Formula & Symmetry & Method & Surface energy [J/m²] \\
\hline
(111) Fe₃Ni surface & Cmmm & r2SCAN meta-GGA & 2.55 \\